The etch step (*Si)SiH(OH)2 + HF(g) + H2O(g) → *SiH + H2O(g) + SiHF(OH)2(g) (HF breaking the last Si-Si back bond, with H2O as the proton's relay) on H-terminated Si(111) with one H per top-layer Si atom (1.15 nm² slab cell) was studied in transition-state theory on rev-vdW-DF2//r2SCAN+rVV10 (remark: r2SCAN+rVV10 missed its lab check on barriers; a lower path may exist), where its log10 of the kinetic constant in s⁻¹ for the adsorbed molecule passing over the barrier at 25 °C equals -17.1, its log10 of the kinetic constant in s⁻¹ for the adsorbed molecule passing over the barrier at 250 °C equals -4.8 and its log10 of the kinetic constant in s⁻¹ for the adsorbed molecule passing over the barrier at 600 °C equals 1.7.